Simulation summary

Within PBEsol on HSE06 geometries, tellurium replacing oxygen (TeO) in α-quartz SiO₂ (#154) (charge +1, spin 1/2, about C1 symmetry, nucleus: O with 2 Si at 1.61 to 1.62 Å, 2.97 Å from the atom with the most spin) is found to have a ¹⁷O isotropic hyperfine coupling constant of -5.57 MHz, an electron–nuclear dipolar coupling constant T for ¹⁷O (A∥ = A_iso + 2T) of -2.58 MHz, a ¹⁷O nuclear quadrupole coupling e²Qq/h of -5.22 MHz and a Voronoi atomic spin population ρ of 0.019 electrons.

Within DD-PBE0 on HSE06 geometries, the boron–titanium complex (BMg–TiMg) in MgO (charge -1, spin 1, about Cs symmetry, nucleus: O with 1 B at 1.35 Å, 4 Mg at 2.02 to 2.26 Å and 1 Ti at 2.28 Å, 2.28 Å from the atom with the most spin) is found to have a ¹⁷O isotropic hyperfine coupling constant of -8.37 MHz, an electron–nuclear dipolar coupling constant T for ¹⁷O (A∥ = A_iso + 2T) of 3.15 MHz, a ¹⁷O nuclear quadrupole coupling e²Qq/h of 0.84 MHz and a Voronoi atomic spin population ρ of 0.051 electrons.

Nickel replacing titanium (NiTi) in rutile TiO₂ (#136) (charge +1, spin 1/2, about C1 symmetry, nucleus: O with 1 Ni at 1.85 Å and 2 Ti at 2.19 to 2.24 Å, with the most spin) was studied in HSE06 (remark: this charge is never the stable one; the ground state is unsure), where its ¹⁷O isotropic hyperfine coupling constant equals -55.7 MHz, its electron–nuclear dipolar coupling constant T for ¹⁷O (A∥ = A_iso + 2T) equals -132 MHz, its ¹⁷O nuclear quadrupole coupling e²Qq/h equals -12.2 MHz, its nuclear quadrupole coupling asymmetry η equals 0.78, its Voronoi atomic spin population ρ equals 0.913 electrons and its s contribution to the site's PAW-sphere spin magnetisation equals 0.013 electrons.

Within HSE06, osmium replacing zirconium (OsZr) in monoclinic ZrO₂ (#14) (charge +3, spin 1/2, about C1 symmetry, nucleus: O with 1 Os at 1.96 Å and 2 Zr at 2.16 to 2.17 Å, 1.96 Å from the atom with the most spin) is found to have a ¹⁷O isotropic hyperfine coupling constant of -1.36 MHz, an electron–nuclear dipolar coupling constant T for ¹⁷O (A∥ = A_iso + 2T) of -5.74 MHz, a ¹⁷O nuclear quadrupole coupling e²Qq/h of -7.00 MHz, a nuclear quadrupole coupling asymmetry η of 0.24, a Voronoi atomic spin population ρ of 0.019 electrons and a Np↑ − Np↓ in the atom's PAW sphere of 0.009 electrons.

Within r2SCAN on HSE06 geometries, the magnesium–zinc complex (MgAl–ZnAl) in α-Al₂O₃ (charge +1, spin 3/2, about C1 symmetry, nucleus: O with 3 Al at 1.84 to 1.96 Å and 1 Zn at 1.93 Å, 6.58 Å from the atom with the most spin) (remark: in a test radical the isotropic part was over 25% off the all-electron value) is found to have a ¹⁷O isotropic hyperfine coupling constant of -10.4 MHz and an electron–nuclear dipolar coupling constant T for ¹⁷O (A∥ = A_iso + 2T) of -9.33 MHz.

Within PBEsol on HSE06 geometries, the fluorine–nitrogen complex (FO–NO) in polar orthorhombic HfO₂ (#29) (charge -1, spin 1/2, on the O site with 3 Hf at a mean 2.10 Å and the O site with 4 Hf at a mean 2.18 Å, about C1 symmetry, nucleus: O with 4 Hf at 2.11 to 2.21 Å, 2.14 Å from the atom with the most spin) (remark: this charge is never the stable one; the electron may be partly the host's own) is found to have a ¹⁷O isotropic hyperfine coupling constant of -5.11 MHz, an electron–nuclear dipolar coupling constant T for ¹⁷O (A∥ = A_iso + 2T) of -6.46 MHz, a ¹⁷O nuclear quadrupole coupling e²Qq/h of 0.84 MHz and a Voronoi atomic spin population ρ of 0.087 electrons.

Within r2SCAN on HSE06 geometries, Sb on Y's site in cubic Y2O3 (Ia-3) (charge -3, spin 1/2, on the Y site with 6 O at a mean 2.28 Å, about C2 symmetry, nucleus: O with 3 Y at 2.12 to 2.19 Å, 3.32 Å from the atom with the most spin, mean of 2 alike) (remark: this charge is never the stable one; in a test radical the isotropic part was over 25% off the all-electron value) is found to have a ¹⁷O isotropic hyperfine coupling constant of -4.03 MHz and an electron–nuclear dipolar coupling constant T for ¹⁷O (A∥ = A_iso + 2T) of -0.99 MHz.

Within r2SCAN on HSE06 geometries, the chlorine–iron complex (ClO–FeGa) in monoclinic Ga₂O₃ (charge +1, spin 5/2, on the O site with 3 Ga at a mean 1.91 Å and the Ga site with 6 O at a mean 2.00 Å, about C1 symmetry, nucleus: O with 3 Ga at 1.88 to 2.09 Å and 1 Fe at 2.06 Å, 2.06 Å from the atom with the most spin) (remark: in a test radical the isotropic part was over 25% off the all-electron value) is found to have a ¹⁷O isotropic hyperfine coupling constant of -11.7 MHz and an electron–nuclear dipolar coupling constant T for ¹⁷O (A∥ = A_iso + 2T) of -3.21 MHz.

Tungsten replacing hafnium (WHf) in HfZrO₄ (#7) (polar orthorhombic phase, Hf and Zr in alternate (001) planes, charge +1, spin 1/2, about C1 symmetry, nucleus: O with 1 W at 1.93 Å, 1 Hf at 2.23 Å and 1 Zr at 2.24 Å, 1.93 Å from the atom with the most spin) was studied in PBEsol on HSE06 geometries, where its ¹⁷O isotropic hyperfine coupling constant equals 1.97 MHz, its electron–nuclear dipolar coupling constant T for ¹⁷O (A∥ = A_iso + 2T) equals -8.73 MHz, its ¹⁷O nuclear quadrupole coupling e²Qq/h equals 3.53 MHz and its Voronoi atomic spin population ρ equals 0.065 electrons.

Zinc replacing germanium (ZnGe) in rutile GeO₂ (charge 0, spin 1, about Cs symmetry, nucleus: O with 2 Ge at 1.83 Å and 1 Zn at 1.98 Å, 2.81 Å from the atom with the most spin, mean of 2 alike) was studied in r2SCAN on HSE06 geometries (remark: in a test radical the isotropic part was over 25% off the all-electron value), where its ¹⁷O isotropic hyperfine coupling constant equals -0.27 MHz and its electron–nuclear dipolar coupling constant T for ¹⁷O (A∥ = A_iso + 2T) equals 1.30 MHz.

Within r2SCAN on HSE06 geometries, Sc on Hf's site in HfSiO4 (I41/amd) (charge 0, spin 1/2, about C1 symmetry, nucleus: O with 1 Si at 1.67 Å, 1 Hf at 2.16 Å and 1 Sc at 2.71 Å, with the most spin) (remark: a lower, rearranged state exists; in a test radical the isotropic part was over 25% off the all-electron value) is found to have a ¹⁷O isotropic hyperfine coupling constant of -72.0 MHz and an electron–nuclear dipolar coupling constant T for ¹⁷O (A∥ = A_iso + 2T) of -84.9 MHz.

Within PBEsol on HSE06 geometries, the nitrogen–titanium complex (NO–TiIn) in cubic In₂O₃ (charge +1, spin 1/2, on the In site with 6 O at a mean 2.19 Å, about C1 symmetry, nucleus: O with 4 In at 2.14 to 2.23 Å, 2.87 Å from the atom with the most spin) (remark: this charge is never the stable one) is found to have a ¹⁷O isotropic hyperfine coupling constant of -4.59 MHz, an electron–nuclear dipolar coupling constant T for ¹⁷O (A∥ = A_iso + 2T) of -7.07 MHz, a ¹⁷O nuclear quadrupole coupling e²Qq/h of 1.00 MHz and a Voronoi atomic spin population ρ of 0.042 electrons.